Computed values

Ru3Pt3Ag4Cu4 (P-1) by DFT-PBEsol => formation energy 0.1 eV/atom
NbCu2 (P6/mmm) by r2SCAN+SOC => formation energy 0.0 eV/atom